Computed values

formula & case & functional & remark & valence band maximum relative to the vacuum above [eV] & conduction band minimum relative to the vacuum above [eV] \\
\hline
bilayer with HfS2 below and PtSSe above, AbC BaC stacking, PtSSe layered S-Pt-Se from the bottom & stacking sequence read from the bottom up, capital letters denote anions, lattice-matched by strain & optB86b-vdW & not checked against measurements & -5.552 & -4.793 \\